amorphous Ga-Zn-O with Ga:Zn = 1:5, Zn atom (neighbours O at 1.91, 1.95 and 2.01 Å; H at 1.66 Å; nearest metal Ga at 2.76 Å; 1.5 Å from the defect) at an O vacancy holding one H (charge +1; as H on metal; the missing O was bonded to 1 Ga and 3 Zn; nearest metals Zn at 1.5 Å, Zn at 2.1 Å, Zn at 2.1 Å, Ga at 2.4 Å and Zn at 3.4 Å) by r2SCAN (remark: such values missed their lab check; a learned potential made the glass) -> quadrupole coupling C_Q of ⁶⁷Zn 15.9 MHz, field-gradient asymmetry η 0.80
otherwise bromine-terminated Si(001) 2x1 surface, reaction SiH4(g) → SiH3* + H* (dissociative adsorption) at the two atoms of one dimer (bare Si and bare Si), 2.36 nm² cell by HSE06-D3(BJ)//r²SCAN+rVV10 (remark: r2SCAN+rVV10 missed its lab check on barriers) -> activation barrier (from the adsorbed state) 0.24 eV, transition-state energy (relative to the separated reactants) -0.46 eV, reverse barrier 2.03 eV, overall barrier (largest rise from any state to a later one) 0.24 eV
amorphous Ga-Zn-O with Ga:Zn = 2:1, O atom (bonded to 2 Ga and 1 Zn at 1.85 to 2.01 Å), defect-free, quenched sample 2 by r2SCAN (remark: such values missed their lab check; a learned potential made the glass) -> quadrupole coupling C_Q of ¹⁷O 4.84 MHz, field-gradient asymmetry η 0.59
amorphous In-Zn oxide (In:Zn = 5:1), O atom (bonded to 3 In and 1 Zn; 3.47 Å from the defect) at interstitial H (charge +1; as a hydroxyl; nearest metals Zn at 2.6 Å, In at 2.7 Å, Zn at 2.8 Å, In at 2.9 Å and In at 3.2 Å) by HSE06 on r²SCAN geometries (remark: such values missed their lab check; a learned potential made the glass) -> quadrupole coupling C_Q of ¹⁷O -1.14 MHz
amorphous SiO2 with 4.1 OH per nm², band of the symmetric C-H stretch of CH2 bonded to two C (mixed with the symmetric C-H stretch of CH3 bonded to O; one mode per cell) at the reacting site after the step O-H* + Si(nPr)(OMe)3 → O-Si(nPr)(OMe)2* + MeOH, 1.5 nm² cell by PBEsol (remark: not checked against measurements; one small patch, and a learned potential made the glass; the product may have lower forms; rough, from few k-points) -> infrared intensity (per cell, summed over both in-plane directions) 8.4 km/mol
barium titanium oxide (P4mm), tetragonal perovskite structure, in tension along [110], other stresses relaxed by r2SCAN (remark: in r2SCAN the structure is unstable, or nearly so, even before it's strained) -> volume change (at 1% tensile strain) 0.3 %, volume change (at 2.5% tensile strain) 0.8 %, volume change (at 5% tensile strain) 1.8 %, volume change (at 7.5% tensile strain) 3.1 %, volume change (at 10% tensile strain) 4.5 %, volume change (at 12.5% tensile strain) 6.0 %
cobalt monoaluminide (Pm-3m), in tension along [111], other stresses relaxed by RPBE (remark: not checked against measurements) -> engineering tensile strain at the peak stress 25 %
otherwise clean Si(001)-(2×1) with a Ge top layer, reaction BCl* → B* + Cl* (decomposition of an adsorbed fragment; the group's Cl moves to a surface Ge atom that is three or more bonds from its site) bridging neighbouring atoms of two dimers in one row (Ge and Ge), 2.36 nm² cell by transition-state theory on r²SCAN+rVV10 (remark: this method missed its lab check on barriers; the surface rearranged as it relaxed) -> log10 of the rate constant of crossing the barrier in s⁻¹ (400 °C) 3.6, log10 of the rate constant of crossing the barrier in s⁻¹ (600 °C) 5.8, log10 of the rate constant of crossing the barrier in s⁻¹ (800 °C) 7.2, log10 of the rate constant of crossing the barrier in s⁻¹ (1000 °C) 8.1
the reaction Ru(cyclo[C(CH(CH2)(CH3))CHCHC(CH3)CHCH])* → Ru* + cyclo[C(CH(CH2)(CH3))CHCHC(CH3)CHCH]* on Ru(10-15) by rev-vdW-DF2 (remark: this method puts whole depositions too far uphill) -> reaction energy (each species adsorbed separately) 0.18 eV
gas-phase dissociation Rh(acac)(CO)⁺ → Rh(CO)⁺ + acac, acac: acetylacetonato by ωB97M-V//ωB97X-D3(BJ) (remark: not checked against measurements) -> dissociation energy at 0 K 3.55 eV
argutite (germanium oxide), Mo$_{Ge}$ center by HSE06 -> emission width at 300 K (hole capture at charge 0) 0.67 eV
free pair of neutral titanium and krypton atoms, lowest electronic state found, classical scattering by the repulsive part of the potential, by centre-of-mass energy by scalar-relativistic ωB97M-V (remark: not checked against measurements) -> momentum-transfer cross section (at 100 eV) 4.24 Å², momentum-transfer cross section (at 300 eV) 2.50 Å², momentum-transfer cross section (at 1000 eV) 1.25 Å², momentum-transfer cross section (at 3000 eV) 0.606 Å²